Cu3Ir4Ga2 [P-3m1] | r2SCAN meta-GGA (remark: without LO-TO splitting) | ω_max(Γ): 231 cm^-1